rock-salt LiF, +1.5% uniaxial strain along [001], other dimensions held
functional: PBE
conduction-band effective mass: 0.80 m0

ZB GaAs, at 6 GPa
functional: RPBE
conduction-band effective mass: 0.06 m0
observed: GaAs (zinc blende, F-43m) at ambient pressure: electron mass 0.067 m_e (0 K)